DFT results

tetragonal Mg30ZnMnO32 in P4/mmm; r2SCAN+U; calculated band gap 3.51 eV
cubic PuAs (plutonium arsenide) in Fm-3m; r2SCAN+rVV10; calculated band gap 0.00 eV
hexagonal Ni2AsS2 in P63/mmc; HSE; calculated band gap 0.00 eV
triclinic CaYbC2Br in P-1; HSE; calculated band gap 0.00 eV
tetragonal CaThV2O8 in I-4m2; r²SCAN; calculated band gap 3.44 eV
trigonal KNdCdCl6 in P-31c; r2SCAN+rVV10 (remark: 4f levels left out); calculated band gap 4.89 eV
monoclinic ordered La2BiSb0.5P0.5 in P2/m; HSE; calculated band gap 0.00 eV
triclinic AcTcO4F2 in P1; HSE; calculated band gap 4.90 eV
tetragonal BaZnSe2 in P42/m; HSE; calculated band gap 2.86 eV
trigonal RbLiPuCl6 in P-31c; r2SCAN+rVV10; calculated band gap 1.30 eV
triclinic Sr2Bi4Ti5O18 in P1; HSE; calculated band gap 3.89 eV
orthorhombic Sm2TiO5; HSE (remark: 4f levels left out); calculated band gap 5.19 eV; vs measured: Sm2TiO5 (Pnma): optical gap = 4.7 eV (film, 298 K, oxidised Sm/TiO2 bilayer on quartz, Tauc plot)
trigonal Ca2SnS3 in P-3m1; HSE; calculated band gap 2.27 eV
monoclinic OsO4 (osmium tetroxide) in C2/c; HSE; calculated band gap 4.62 eV
rhombohedral Fe6Pd12Cu in R-3; r²SCAN; calculated band gap 0.00 eV
NH4AsO2 in P21/c; HSE; calculated band gap 4.89 eV